Crystal & Space group & Case & Functional & Remark & Result \\
\hline
ordered ZrIn$_{0.5}$Al$_{0.5}$ & #47 & - & SG4 & - & volume per atom 20.1 Å³/atom \\
Sn3Sb4 & P-43m & neutral Sb interstitial, 28-atom cell, Sb-rich & rev-vdW-DF2 & doubtful: it includes the strain energy of another functional's geometry & defect formation enthalpy ΔH$_{f}$ 0.99 eV \\
Ba$_{5}$CaO$_{6}$ & #12 & - & HSE06 & - & volume per atom 19.9 Å³/atom \\
MgCd$_{3}$STe$_{3}$(11$\bar{2}$0) surface & #160 & d$_{slab}$ = 8.9 Å & HISS & - & conduction band minimum below the vacuum level 3.59 eV \\